clean Co(0001) surface, surface Co atom (bonded to 9 Co, and to Cl and Mo of the adsorbate; 0.1 Å above the adsorbate-free surface's top heavy atom) beside reacted MoO2Cl2 (split into ClMoO2 (on Co) and Cl (on Co)), adsorbed at an areal density of 1.19/nm² / r2SCAN ΔSCF on r2SCAN+rVV10 geometries (remark: its lab check passed, but had no case like this; its calibration, in a metal, may not carry over; other products may be lower; about the mean of a spin-split line) / Co 2p3/2 binding energy (referenced to the Fermi level, calibrated to one measured line): 778.29 eV
adsorbate-free (111) surface of CoSi2 with Si/Co/Si as its top three atomic layers, surface Co atom (bonded to 7 Si, and to 2 C of the adsorbate; 0.6 Å below the adsorbate-free surface's top heavy atom) beside intact adsorbed C2H2, adsorbed at an areal density of 0.91/nm² / r2SCAN ΔSCF on r2SCAN+rVV10 geometries (remark: its lab check passed, but had no case like this; its calibration, in a metal, may not carry over) / Co 2p3/2 binding energy (referenced to the Fermi level, calibrated to one measured line): 778.50 eV